Simulation summary

When AlGa₃As₃N in Pmm2 is calculated with LDA, the N(E) within ~0.2 eV of E_F is 0.039 states/eV per atom.

We ran HSE on Co7Cu in Fm-3m and found that its N(E) within ~0.2 eV of E_F is 0.310 states/eV per atom, its spin polarization near E_F is -25.28 % and its maximum site-projected spin moment is 2.155 μ_B.

When Al₃Mo₂ in Fdd2 is calculated with r²SCAN, the N(E) within ~0.2 eV of E_F is 0.614 states/eV per atom.

We ran MVS on Sc3Sn in P63/mmc and found that its N(E) within ~0.2 eV of E_F is 1.418 states/eV per atom.

When B82-Zr2Al in P63/mmc is calculated with HSE, the N(E) within ~0.2 eV of E_F is 0.743 states/eV per atom.

When Ti3Pd in Pm-3n is calculated with HSE (remark: doubtful: the average over energy may be far from the value at the Fermi level itself, and can even change the other way), the N(E) within ~0.2 eV of E_F is 0.849 states/eV per atom.

We ran LDA on Al₂RhMo₅ in P4̄m2 and found that its N(E) within ~0.2 eV of E_F is 0.756 states/eV per atom.

We ran vdW-DF3-opt2 on TaNiSb in P63/mmc (remark: doubtful) and found that its N(E) within ~0.2 eV of E_F is 0.727 states/eV per atom.